Computed values

Q: What does r²SCAN on r²SCAN+rVV10 geometries give for a Cl atom (in Cl3Si; bonded to Si; one of 2 alike) of reacted SiCl4 (split into Cl3Si (on Cu and O) and Cl (on Cu)) on clean Cu2O(111) (coverage 0.81 per nm²) (remark: another termination may be more stable; the surface is metastable, as it has a lower form; includes a rearrangement of the slab; other products may be lower; less sure, as electrons probably drifted into a level that the hole pulls down)?
A: The Bader charge of Cl (with the core hole, counting its charge) is 0.01 e and the adsorbate's gain of Bader electrons with the core hole (which overstates the charge transfer) is 0.23.